Formula, Case, Functional, Remark, Result
aqueous cleavage of the Ti-N bond of Ti(OH)3-NHTi(OH)3 (a cluster model of the oxidised surface of a nitride of Ti) by NH2OH (by its O), "pathway with the entering group first bound to the metal, at 1 M etchant with 3 more explicit waters", r2SCAN-D4/SMD//B3LYP-D4, "this method missed its lab check; no saddle was found, so a constrained structure stands in for it; includes the metal's uptake of water; the metal may hold too few waters; forms with a further bridge, which can be much lower, were left out", ΔG(isolated reactants → transition state 2) for cleavage of the Ti–N bond at 25 °C -27.8 kJ/mol
"Si nitride Si-N bond cleavage by H2PO4⁻ (SiH(OH)2-NHSiH3 cluster, aqueous phase)", "associative attack at 1 molar etchant, with 3 more water molecules included explicitly", PBE0-D3(BJ)/SMD//B3LYP-D4, "this method missed its lab check; no saddle was found, so a constrained structure stands in for it; in ωB97M-V/SMD it lies below a neighboring minimum, so is no barrier from that side", ΔG(isolated reactants → transition state 2) for cleavage of the Si–N bond at 25 °C 0.0 kJ/mol
the aqueous cleavage of the Si-N bond of SiF3-NHSiF3 (a cluster model of silicon nitride) by HF2⁻, "3 further explicit waters, etchant at 1 mol/L, associative path", r2SCAN-D4/SMD//B3LYP-D4, "this method missed its lab check; in ωB97M-V/SMD it lies below a neighboring minimum, so is no barrier from that side", "TS2 free energy vs. free reactants (2 H transfers, 25 °C) -33.2 kJ/mol"
hydrolysis of the Si–O bond in the SiO2 cluster model Si(OSiH3)(OH)2-OH by H2O in aqueous solution, "extra explicit H2O: 3, medium: pure water, mechanism: associative", r2SCAN-D4/SMD//B3LYP-D4, "this method missed its lab check; in ωB97M-V/SMD it lies below a neighboring minimum, so is no barrier from that side", "TS2 free energy vs. free reactants (2 H transfers, 25 °C) 64.6 kJ/mol; ΔG(TS3, 2 H transfers) vs. separated reactants at 25 °C 66.1 kJ/mol"
aqueous oxidation of the Si-Si bond of Si(OH)3-SiH2PH2 (a cluster model of phosphorus-doped silicon) by peracetic acid, "explicit solvation by 3 extra waters, 1 molar etchant, oxidation in more than one elementary step", PBE0-D3(BJ)/SMD//B3LYP-D4, "this method missed its lab check; in ωB97M-V/SMD it lies below a neighboring minimum, so is no barrier from that side", ΔG(separated reactants → TS2) at 25 °C (H transfer) 50.9 kJ/mol
the aqueous cleavage of the Si-O bond of Si(OH)2-O in the ring Si(OH)2O(Si(OH)2O) (a cluster model of strained SiO2) by HF with H3O⁺, "3 further explicit waters, etchant at 1 mol/L, its parts already together, associative path", r2SCAN-D4/SMD//B3LYP-D4, "this method missed its lab check; no saddle was found, so a constrained structure stands in for it; in ωB97M-V/SMD it lies below a neighboring minimum, so is no barrier from that side", ΔG(isolated reactants → transition state 2) for cleavage of the Si–O bond at 25 °C -15.0 kJ/mol
"aqueous TaO(OH)2-OTaO(OH)2 + HF2⁻ reaction (Ta–O cleavage, Ta2O5 cluster model)", "no added explicit water, 1 mol L⁻¹ etchant, pathway initiated by coordination of the incoming group at the metal", ωB97M-V/SMD//B3LYP-D4, "this method missed its lab check; in ωB97M-V/SMD it lies below a neighboring minimum, so is no barrier from that side; includes the metal's uptake of water; the metal may hold too few waters; with so few waters the separated reactants lie too high, so the etchant seems too reactive; forms with a further bridge, which can be much lower, were left out", free energy of the Ta–F bond-forming/H-transfer transition state TS2 at 25 °C relative to the reactants at infinite separation -51.2 kJ/mol
"HCl etching of the Sn-O bond of the Sn(OH)3-OIn(OH)2(H2O) cluster (model of an In, Ga, Zn or Sn oxide, e.g. IGZO or ITO) in water", "via initial addition of the incoming ligand to the metal, 1 M etchant as a preformed complex, 3 added explicit waters", ωB97M-V/C-PCM//B3LYP-D4, "this method missed its lab check; includes the metal's uptake of water; the metal may hold too few waters; forms with a further bridge, which can be much lower, were left out", ΔG(isolated reactants → transition state 2) for cleavage of the Sn–O bond at 25 °C -122.6 kJ/mol; ΔGPC relative to isolated reactants (T = 25 °C) -129.8 kJ/mol